{"formula": "Nb₃Ti₂Si₃", "sg": "P6₃/mcm", "xc": "r2SCAN meta-GGA", "DOS near E_F (about ±0.4 eV) [states/eV per atom]": 0.838}
{"formula": "HfPtSe4", "sg": "P2/m", "xc": "PBE+D3(BJ)", "cell parameter a [Å]": 5.895, "length of lattice vector b [Å]": 3.738, "c-axis lattice parameter [Å]": 6.102, "mass density [g/cc]": 8.520, "average nearest-neighbor distance [Å]": 2.574, "lattice parameter β (conventional cell) [°]": 92.20}